r²SCAN+rVV10 predicts that the TiSi-terminated Ti$_{5}$Si$_{3}$ (0001)–Mo (110) interface has a work of separation of 4.57 J/m², a work of adhesion (at most twice the metal's surface energy) of 4.57 J/m², a contact angle of 69 degrees and a spacing of 1.95 Å.
r²SCAN with HSE06 band edges gives W in contact with InAs (100) (remark: this method failed a lab check: a barrier's change between two contacts on one III–V crystal; this method failed a lab check: a barrier's change between two nitrides or other such compounds on Si or Ge) an electron barrier of -0.42 eV and a hole barrier of 0.66 eV.